DFT results

When P-62m TaN(11-20) on Imm2 Cu2GeTe3(010) is calculated with r²SCAN+rVV10, the ΔΦ (TaN relative to Cu₂GeTe₃) is 0.48 eV.
We ran r²SCAN+rVV10 on hexagonal AuSn (10-11)/CrB-type NiB (010) (remark: the work of separation and contact potential missed their lab checks) and found that its ΔΦ (AuSn relative to NiB) is -0.82 eV.
When cubic YIr₂ (111)/orthorhombic W₂C (010) is calculated with r²SCAN+rVV10 (remark: the work of separation and contact potential missed their lab checks), the ΔΦ (YIr₂ relative to W₂C) is -0.44 eV.
When tetragonal Zr₃Ge (100)/tetragonal NbAs (001) is calculated with r²SCAN+rVV10, the ΔΦ (Zr₃Ge relative to NbAs) is -1.04 eV.
We ran r²SCAN+rVV10 on α-Ga (111)/TaN (11-20) (P-62m) and found that its ΔΦ (Ga relative to TaN) is -0.80 eV.
When Pm-3m YPt3(100) on Fm-3m LaSb(100) is calculated with r²SCAN+rVV10 (remark: the work of separation and contact potential missed their lab checks), the ΔΦ (YPt₃ relative to LaSb) is 1.26 eV.
We ran r²SCAN+rVV10 on TiSi₂ (010) (Cmcm)/orthorhombic NbB (010) (remark: the work of separation and contact potential missed their lab checks) and found that its ΔΦ (TiSi₂ relative to NbB) is 0.82 eV.
We ran r²SCAN+rVV10 on TaN (11-20) (P-62m)/cubic ScPt₃ (100) and found that its ΔΦ (TaN relative to ScPt₃) is 0.48 eV.
When cubic LaNi₂ (111)/trigonal Ni₂In₃ (10-10) is calculated with r²SCAN+rVV10, the ΔΦ (LaNi₂ relative to Ni₂In₃) is -1.12 eV.
We ran r²SCAN+rVV10 on monoclinic Co₂Al₉ (101)/hexagonal TaSi₂ (0001) (remark: the work of separation and contact potential missed their lab checks) and found that its ΔΦ (Co₂Al₉ relative to TaSi₂) is 0.06 eV.
We ran r²SCAN+rVV10 on orthorhombic perovskite SrRuO₃ (010)/hexagonal MoN (10-10) (remark: the work of separation and contact potential missed their lab checks) and found that its ΔΦ (SrRuO₃ relative to MoN) is 0.14 eV.
When C15 LuIr₂ (111)/pyrite-type PdSb₂ (111) is calculated with r²SCAN+rVV10 (remark: the work of separation and contact potential missed their lab checks), the ΔΦ (LuIr₂ relative to PdSb₂) is -0.66 eV.
We ran r²SCAN+rVV10 on cubic Laves phase ZrW₂ (110)/cubic Pd₁₆S₇ (110) (remark: the work of separation and contact potential missed their lab checks) and found that its ΔΦ (ZrW₂ relative to Pd₁₆S₇) is -1.40 eV.
We ran r²SCAN+rVV10 on tetragonal Nb₃B₂ (111)/cubic YB₁₂ (111) (remark: the work of separation and contact potential missed their lab checks) and found that its ΔΦ (Nb₃B₂ relative to YB₁₂) is -0.94 eV.
We ran r²SCAN+rVV10 on P42/mnm V8N(100) on Pnma PtSi(100) (remark: the work of separation and contact potential missed their lab checks) and found that its ΔΦ (V₈N relative to PtSi) is -1.43 eV.
When monoclinic CuAl (11-2)/tetragonal Sn (110) is calculated with r²SCAN+rVV10 (remark: the work of separation and contact potential missed their lab checks), the ΔΦ (CuAl relative to Sn) is -0.15 eV.
When P42/mnm TaO2(100) on P-6m2 LiPd(0001) is calculated with r²SCAN+rVV10 (remark: the work of separation and contact potential missed their lab checks), the ΔΦ (TaO₂ relative to LiPd) is 0.56 eV.